First-principles data

Compound  Space group  Case  Functional  Remark  Result
O9TeW2  Cmmm  -  PBE  doubtful  directionally averaged hole effective mass (harmonic mean) 1.724 mₑ
AlIn3N4  Pm  +3% (001) biaxial strain, out-of-plane dimension fixed  PBEsol+D3(BJ)  doubtful: the gap is so narrow that the bands may be inverted  directionally averaged hole effective mass (harmonic mean) 0.127 mₑ
Ge2MgO4Zn  P3m1  -  SCAN  -  directionally averaged hole effective mass (harmonic mean) 2.631 mₑ
HfZrTi2O8  C2/m  +0.5% biaxial strain in the (100) plane  r2SCAN  -  directionally averaged hole effective mass (harmonic mean) 1.951 mₑ; strain energy 0.528 meV/atom; average in-plane normal stress (+ tensile, − compressive) 1.632 GPa
Pb2ZrTiO6  P4/mmm  -  PBEsol  -  directionally averaged hole effective mass (harmonic mean) 0.431 mₑ
C2SiTi  P3m1  -  PBEsol  doubtful  directionally averaged hole effective mass (harmonic mean) 2.953 mₑ
Al4N3F3  C2  +2% biaxial strain in the (001) plane, other dimensions held  r2SCAN  -  directionally averaged hole effective mass (harmonic mean) 2.203 mₑ; strain energy 8.471 meV/atom; average in-plane normal stress (+ tensile, − compressive) 6.921 GPa
Mg2CdZn5O8  Cm  -0.5% biaxial strain in the (001) plane  PBEsol  -  directionally averaged hole effective mass (harmonic mean) 0.681 mₑ; strain energy 0.343 meV/atom; average in-plane normal stress (+ tensile, − compressive) -0.771 GPa
GaIn3Te4  Pm  -  r2SCAN+D3(BJ)  -  directionally averaged hole effective mass (harmonic mean) 0.183 mₑ
AgAlO2  P63/mmc  +1.5% (0001) biaxial strain, out-of-plane dimension fixed  PBE+D3(BJ)  doubtful  directionally averaged hole effective mass (harmonic mean) 2.442 mₑ
AlGaInP3  P3m1  (0001) plane strained biaxially by +2%  PBEsol  -  directionally averaged hole effective mass (harmonic mean) 0.213 mₑ; strain energy 8.603 meV/atom; average in-plane normal stress (+ tensile, − compressive) 3.115 GPa
LaO8Sb3  Cm  at the lattice parameters of LaBi3O8  LDA  -  directionally averaged hole effective mass (harmonic mean) 1.298 mₑ
MoS8W3  Imm2  (010) plane strained biaxially by -2%  PBE+D3(BJ)  -  directionally averaged hole effective mass (harmonic mean) 0.752 mₑ; strain energy 13.83 meV/atom; average in-plane normal stress (+ tensile, − compressive) -6.427 GPa
Hf2ZrGeO8  P2  -  r2SCAN  doubtful  directionally averaged hole effective mass (harmonic mean) 4.040 mₑ
Bi2Pb2Se5  P-3m1  -  LDA (VWN)  doubtful: the gap is so narrow that the bands may be inverted  directionally averaged hole effective mass (harmonic mean) 0.174 mₑ
orthorhombic GeN2Zn  -  (001) plane strained biaxially by -3%  PBE  -  directionally averaged hole effective mass (harmonic mean) 0.494 mₑ
Al4GaInN6  P3m1  at 7.5 GPa  PBEsol  -  directionally averaged hole effective mass (harmonic mean) 0.797 mₑ
Li4O5Te  P-1  -  PBEsol  -  directionally averaged hole effective mass (harmonic mean) 2.323 mₑ
Al4BN6Y  P3m1  -  r2SCAN  -  directionally averaged hole effective mass (harmonic mean) 0.910 mₑ
LiPSr  P-62m  -  r2SCAN+rVV10  -  directionally averaged hole effective mass (harmonic mean) 0.334 mₑ
Cd3MnTe4  Pmm2  +4.5% (001) biaxial strain, out-of-plane dimension fixed  LDA  -  directionally averaged hole effective mass (harmonic mean) 0.191 mₑ; maximum spin magnetic moment on a single atom 4.442 μB
monoclinic Ga2S3  -  -  PBEsol  -  directionally averaged hole effective mass (harmonic mean) 0.676 mₑ
SnGe2O6  C2  +2% biaxial strain in the (010) plane  TPSS  doubtful  directionally averaged hole effective mass (harmonic mean) 5.745 mₑ
half-Heusler TaFeSb  F-43m  -  PBE  -  directionally averaged hole effective mass (harmonic mean) 0.957 mₑ; arithmetic mean of the Voigt and Reuss shear moduli 88.72 GPa; E_Hill 227.9 GPa; elastic constant C11 327.9 GPa; elastic constant C12 100.4 GPa